DFT (PBEsol) run on Pca2₁ HfO2 with 6.25% Al on cation sites, compensated by vacancies on 1.56% of O sites, (111) film at 0% biaxial strain, one quasi-random Hf30Al2O63 cell, uniform polarization reversal with the polar and spacer layers swapping roles (remark: not checked against measurements; another path to the same state is lower) finished: activation barrier for ferroelectric switching = 59.4 meV per formula unit